DFT results

* SnCdEu (P6₃mc): DFT-r2SCAN formation energy -0.65 eV per atom
* V₂Ta₂SrO₁₁ (Cm): DFT-r2SCAN formation energy -2.97 eV per atom
* ErDy₂SmN₄ (P2/m): DFT-r2SCAN formation energy -1.94 eV per atom
* Hg3SeS (P21/m): r²SCAN+rVV10 formation energy -0.10 eV per atom
* CoLa₂ (Pnma): DFT-r2SCAN formation energy -0.03 eV per atom
* monoclinic Cr₅Te₈: r²SCAN+rVV10 formation energy -0.44 eV per atom
* C₂H₈BrN (C2/c): r²SCAN+rVV10 formation energy -0.32 eV per atom
* MgBiNaSe₃ (P2₁/m): r²SCAN+rVV10 formation energy -1.04 eV per atom
* NdLi₃Se₃ (R3̄): DFT-r2SCAN formation energy -1.70 eV per atom
* SnAl₄Y (F4̄3m): DFT-r2SCAN formation energy -0.21 eV per atom
* Ca3MnO4 (Cmmm): r²SCAN+U formation energy -2.94 eV per atom
* Zn₆Rh₂Mn (C2/m): DFT-r2SCAN formation energy -0.30 eV per atom
* Mn₂(SO₄)₃ (manganese(III) sulfate) (C2/c): r²SCAN+U formation energy -1.63 eV per atom [observed: Mn2(SO4)3 (phase not stated): formation enthalpy -666.9 kcal/mol (298 K)]
* CrH16C8O2Br2 (P-1): r²SCAN+rVV10 formation energy -0.35 eV per atom
* Y5Zn2Al (I4/mcm): DFT-r2SCAN formation energy -0.30 eV per atom
* Co₃Ge₇ (Im3̄m): DFT-r2SCAN formation energy 0.04 eV per atom
* SnGaCaH (P3m1): DFT-r2SCAN formation energy -0.47 eV per atom
* NaTlUF6 (P-31c): r²SCAN+U formation energy -3.27 eV per atom
* Y₃P₂S (P3̄m1): DFT-r2SCAN formation energy -2.07 eV per atom
* Ba6Co5O15 (P1): r²SCAN+U formation energy -2.08 eV per atom
* ScZr5 (Cm): DFT-r2SCAN formation energy 0.00 eV per atom
* NpAg₂Rb₂S₄ (C2/m): r²SCAN+rVV10 formation energy -1.25 eV per atom
* La2Ni3IrSn4 (P-4m2): DFT-r2SCAN formation energy -0.59 eV per atom
* Ru₆TaY₅ (Immm): DFT-r2SCAN formation energy -0.35 eV per atom